First-principles data

[rev-vdW-DF2] r-BN in R3m, 2D sheet, 4 layers thick: energy of cleavage = 0.41 J m⁻²